Simulation summary

With r2SCAN, we obtain for HfZrNi4B4 in Cmmm (+3.6% shear strain between [001] and [010]) a min. optical phonon freq. at Γ (imag. as negative) of 143.7 cm⁻¹.

With PBEsol, we obtain for tantalum monosulfide in P-6m2, No. 187 a K0 of 216 GPa.